Computed values

crystal & case & functional & remark & result \\
\hline
substrate-free alpha-Al$_{2}$O$_{3}$ film (R$\bar{3}$c corundum) with (01$\bar{1}$2) orientation and 3 layers of cations & pristine surface, indexed using lattice parameters 4.8, 4.8 and 13.0 Å & r2SCAN+rVV10 & not checked against measurements; the k-mesh can miss a band edge & electron affinity from the bulk band edge for the surface with the higher vacuum level 1.77 eV; E$_{ea}$ relative to the bulk conduction-band edge (face with the lower vacuum energy) -0.10 eV \\
isolated slab with 6 metal-atom layers built from bulk non-polar Pbcn Hf$_{0.5}$Zr$_{0.5}$O$_{2}$ in the (100) orientation & indexed on a 4.9 × 5.7 × 5.2 Å cell, Hf and Zr in alternate planes, in-plane lattice relaxed, with areas as cut, bare & HSE06 on r2SCAN+rVV10 geometries & not checked against measurements; the k-mesh can miss a band edge & EA (bulk band edge, mean of both faces) 2.61 eV \\